r2SCAN+U gives CoO2H (space group R-3m) a mean Bader basin volume (Co) of 7.3 Å³, a mean Bader basin volume (O) of 11.0 Å³ and a mean Bader basin volume (H) of 1.2 Å³.
r2SCAN+rVV10 predicts that Tl<sub>4</sub>U<sub>3</sub>PuSe<sub>8</sub> (space group R-3m) has a mean Bader basin volume (Tl) of 31.3 Å³, a mean Bader basin volume (U) of 22.5 Å³, a mean Bader basin volume (Pu) of 22.1 Å³ and a mean Bader basin volume (Se) of 33.1 Å³.
r2SCAN+U+rVV10 predicts that FeAuBr<sub>5</sub> (space group C2/c) has a mean Bader basin volume (Fe) of 12.7 Å³, a mean Bader basin volume (Au) of 23.7 Å³ and a mean Bader basin volume (Br) of 36.1 Å³.
r²SCAN gives Ho<sub>2</sub>Pt<sub>9</sub>Ge<sub>3</sub> (space group C2/c) a mean Bader basin volume (Ho) of 13.9 Å³, a mean Bader basin volume (Pt) of 18.8 Å³ and a mean Bader basin volume (Ge) of 11.9 Å³.
r²SCAN gives AcMgH<sub>5</sub> (space group Cmcm) a mean Bader basin volume (Ac) of 23.0 Å³, a mean Bader basin volume (Mg) of 5.4 Å³ and a mean Bader basin volume (H) of 9.4 Å³.
r²SCAN predicts that Zr<sub>2</sub>NiZn<sub>6</sub> (space group P-3m1) has a mean Bader basin volume (Zr) of 15.7 Å³, a mean Bader basin volume (Ni) of 14.5 Å³ and a mean Bader basin volume (Zn) of 15.5 Å³.
r2SCAN+rVV10 gives C<sub>10</sub>H<sub>10</sub>N<sub>4</sub> (space group P2<sub>1</sub>2<sub>1</sub>2) a mean Bader basin volume (C) of 8.8 Å³, a mean Bader basin volume (H) of 5.9 Å³ and a mean Bader basin volume (N) of 15.6 Å³.
r²SCAN gives Yb<sub>2</sub>Zr<sub>4</sub>O<sub>11</sub> (space group Cm) a mean Bader basin volume (Yb) of 12.0 Å³, a mean Bader basin volume (Zr) of 9.9 Å³ and a mean Bader basin volume (O) of 12.8 Å³.
r²SCAN predicts that TiRhPdGe (space group I-4m2) has a mean Bader basin volume (Ti) of 9.4 Å³, a mean Bader basin volume (Rh) of 16.9 Å³, a mean Bader basin volume (Pd) of 16.2 Å³ and a mean Bader basin volume (Ge) of 15.2 Å³.
r²SCAN predicts that Co2NiGa8 (space group Cmmm) has a mean Bader basin volume (Co) of 13.3 Å³, a mean Bader basin volume (Ni) of 12.6 Å³ and a mean Bader basin volume (Ga) of 16.6 Å³.
r²SCAN predicts that TlAlW<sub>2</sub>O<sub>8</sub> (space group P-3m1) has a mean Bader basin volume (Tl) of 28.0 Å³, a mean Bader basin volume (Al) of 3.2 Å³, a mean Bader basin volume (W) of 12.0 Å³ and a mean Bader basin volume (O) of 17.2 Å³.
r²SCAN gives Ti<sub>2</sub>Pt<sub>3</sub>Al (space group Cmmm) a mean Bader basin volume (Ti) of 9.8 Å³, a mean Bader basin volume (Pt) of 21.9 Å³ and a mean Bader basin volume (Al) of 5.5 Å³.
r²SCAN predicts that K<sub>3</sub>YSb<sub>2</sub>O<sub>6</sub> (space group P-3m1) has a mean Bader basin volume (K) of 19.3 Å³, a mean Bader basin volume (Y) of 12.4 Å³, a mean Bader basin volume (Sb) of 26.3 Å³ and a mean Bader basin volume (O) of 16.9 Å³.
r2SCAN+U predicts that WOF<sub>3</sub> (space group P2<sub>1</sub>2<sub>1</sub>2<sub>1</sub>) has a mean Bader basin volume (W) of 9.7 Å³, a mean Bader basin volume (O) of 14.0 Å³ and a mean Bader basin volume (F) of 13.9 Å³.
r²SCAN predicts that YBi<sub>3</sub>Ru<sub>4</sub>O<sub>14</sub> (space group R-3m) has a mean Bader basin volume (Y) of 12.4 Å³, a mean Bader basin volume (Bi) of 16.5 Å³, a mean Bader basin volume (Ru) of 11.1 Å³ and a mean Bader basin volume (O) of 11.9 Å³.
r²SCAN gives TiRhPt6 (space group P4/mmm) a mean Bader basin volume (Ti) of 8.7 Å³, a mean Bader basin volume (Rh) of 13.6 Å³ and a mean Bader basin volume (Pt) of 16.3 Å³.